At the PBEsol level, WMgSe4 [P2/c] shows a formation energy of -0.42 eV/atom. At the PBEsol level, AlCr3N2 [P63/mmc] shows a formation energy of -0.44 eV/atom.